Au2CuBi in #123
functional: MS0
V/N: 18 Å^3/atom